{"formula": "ordered Hf0.5Zr0.5O2", "sg": "Pc, #7", "case": "substitutional Sb impurity at the Hf site, polar orthorhombic phase, Hf and Zr in alternate (001) planes, charge 0, spin 1/2, about C1 symmetry, nucleus: Hf with 7 O at 2.06 to 2.26 Å, 3.69 Å from the atom with the most spin", "xc": "HSE06", "remark": "this charge is never the stable one", "net spin on the atom (in its Voronoi cell) [electrons]": 0.005, "net d spin on the atom (in its PAW sphere) [electrons]": 0.005}
{"formula": "a-In-Ga-O (In:Ga = 1:2) containing an F_i defect", "xc": "HISS", "remark": "a learned potential made the glass; not checked against measurements; a lower hop is often missed; one hop doesn't show how mobile it is", "standard deviation over sites of the lowest single-hop barrier (charge -1, F moves to another place) [eV]": 0.42}
{"formula": "amorphous Al2O3 on amorphous InGaZn4O7", "case": "Zn atom (bonded to 4 O at 1.92 to 2.02 Å; 4.3 Å from the defect's centre; 5.1 Å into the amorphous InGaZn4O7 from the interface) at N on O's site with added H (charge +3; spin moment 1 μB; 5.8 Å into the amorphous InGaZn4O7 from the interface) in a stack", "xc": "HSE06 ΔSCF", "remark": "atoms' shifts narrowly missed their lab check; one small model of the interface; the mean of any spin-split line; includes a wider rearrangement of the stack; atoms move off their sites", "core-level Zn 2p binding-energy shift (relative to the same atom without the defect) [eV]": 0.92}
{"formula": "silicon (111) with a full monolayer of CH3, one on each top-layer atom", "case": "etch step (*Si)3Si(CH3) + HF(g) + H2O(g) → (*Si)2SiF(CH3) + *SiH + H2O(g) (HF breaking the Si-Si back bond, with H2O as the proton's relay), simulation cell of 1.15 nm²", "xc": "RPBE//r²SCAN+rVV10", "remark": "not checked against measurements", "reaction energy (from the separated reactants to the separated products, at the best site found) [eV]": 0.71}